DFT results

According to harmonic transition-state theory on optB88-vdW//rev-vdW-DF2, the reaction NiCp(NO)* → Ni(NO)* + (Cp)* on Ni-terminated δ-Ni2Si(100) (axes b < a < c) precovered with 13.4 Si per nm² (1.05 nm² cell) (remark: the same calculation in rev-vdW-DF2 missed its lab check on clean surfaces' barriers; an adsorbed state may be short-lived; the barrier may be too high, as the path starts above the reactants' lowest state; the surface itself rearranges; DFT didn't follow the whole path; may be too fast, as any rise to the separated fragments isn't counted) has a log10(k1/s⁻¹), forward step, T = 200 °C of -3.3, a log10(k1/s⁻¹), forward step, T = 300 °C of -0.4 and a log10(k1/s⁻¹), forward step, T = 400 °C of 1.6.

At the harmonic transition-state theory on r2SCAN+rVV10//rev-vdW-DF2 level, the reaction Al(N(CH3)2)2* → Al(N(CH3)2)* + N(CH3)2* on Al-terminated θ-CuAl2(001) precovered with 13.7 O per nm² (A = 1.46 nm²) (remark: the same calculation in rev-vdW-DF2 missed its lab check on clean surfaces' barriers; the surface itself rearranges; the layer rearranges into a lower form than its reference; the layer has a lower arrangement that the search missed; the saddle has no imaginary mode on a rigid slab; counts from the reactant's rearranged layer; may include a further rebuilding of the surface) shows a log10(k1/s⁻¹), forward step, T = 200 °C of 12.1, a log10(k1/s⁻¹), forward step, T = 300 °C of 12.3 and a log10(k1/s⁻¹), forward step, T = 400 °C of 12.4.

According to harmonic transition-state theory on rev-vdW-DF2, the dissociation step *OC(O)CCO → *CC(O)O + *CO on the (100) facet of Ir (remark: this method missed its lab check on barriers) has a log10(k1/s⁻¹), forward step, T = 200 °C of 9.1, a log10(k1/s⁻¹), forward step, T = 300 °C of 9.8, a log10(k1/s⁻¹), forward step, T = 400 °C of 10.2 and a log10 of the backward rate constant in site⁻¹ s⁻¹ at 300 °C and unit coverages of 0.5.

According to harmonic transition-state theory on optB88-vdW//rev-vdW-DF2, Si₃H₈* decomposition to SiH₃SiH₂SiH₂* + H* over Co/Si-terminated CoSi(100) with 13.7 atoms/nm² of predeposited silicon (A = 1.17 nm²) (remark: the same calculation in rev-vdW-DF2 missed its lab check on clean surfaces' barriers) has a log10(k1/s⁻¹), forward step, T = 200 °C of 4.4, a log10(k1/s⁻¹), forward step, T = 300 °C of 5.7, a log10(k1/s⁻¹), forward step, T = 400 °C of 6.6, a log10 of the backward rate constant in site⁻¹ s⁻¹ at 300 °C and unit coverages of -2.6 and a log10 of the probability of reaction per surface impingement from the gas at 300 °C of -5.2.